| Compound | Symmetry | Case | Theory | Remark | Result |
|---|---|---|---|---|---|
| GdThTe6 | Amm2 | - | r2SCAN+rVV10 | - | degree of elongation of the equilibrium particle shape 1.05; flatness of the Wulff construction 2.71; dominant facet family's share of the equilibrium crystal shape (ECS) area 55 %; average surface energy γ_avg of the Wulff particle 0.36 J m⁻²; energy of formation of a 5 nm nanocrystal -1.005 eV atom⁻¹; sphericity (Wulff construction) 0.79 |
| Hf24Mo8C32O | P1 | no spin | r2SCAN | - | volume 11.9 Å3/atom |
| KInO2 | R-3m | - | HSE06 | - | calculated band-gap energy 3.73 eV |
| Ag2ZnGeTe4 | I-4 | - | HSE06 with spin-orbit coupling where it matters, at 300 K | - | m*_DOS,h (HSE06) 0.31 m_e |
| hcp lutecium | - | (20-21)-oriented surface | r2SCAN+rVV10 | - | E_surf 1.37 J m⁻² |
| LaMg8Al4 | I4/mmm | - | r2SCAN | - | volume 21.5 Å3/atom |
| HfTi2N4 | Cmcm | interstitial N | r2SCAN | with a doubt in its output | E_b of one added N atom -3.10 eV |
| BiInO4 | P2/c | - | r2SCANh | - | calculated band-gap energy 1.07 eV |